When a vacancy on the Si sublattice (V_Si) in low quartz (silicon dioxide) (total spin moment of 0 μB in the -2 charge state and 1 μB in the -3 charge state) is calculated with HISS (remark: a lower electronic state was found; an unsure charge correction; such values missed their lab check), the vertical photoionization energy (electron release from charge -3) is 7.24 eV and the vertical emission energy if radiative (hole capture at charge -3) is 1.74 eV. When an O atom (bonded to 2 Ga and 1 Zn; 3.86 Å from the defect) at an O vacancy holding two H (charge +2; as one H on metal and a hydroxyl; the missing O was bonded to 1 In, 1 Ga and 1 Zn; nearest metals Zn at 1.9 Å, In at 2.1 Å, Ga at 2.7 Å, Zn at 3.4 Å and Zn at 3.4 Å) in amorphous InGaZnO4 with a low mass density of 5.53 g cm⁻³ is calculated with HSE06 on r2SCAN geometries (remark: such values missed their lab check; a learned potential made the glass), the quadrupole coupling C_Q of ¹⁷O is 5.20 MHz.